hexagonal Hf4SnC2Bi in P-6m2, neutral bismuth antisite on the tin site, 32-atom cell, μi = μi(pure element); rev-vdW-DF2 (remark: doubtful: it includes the strain energy of another functional's geometry); energy of formation 0.68 eV
Ba2TiSe4, (100) film, about 7 Å thick (on the ordered crystal's own axes); HISS (remark: doubtful: this k-mesh is coarse for a metal); E_vac − E_CBM 4.05 eV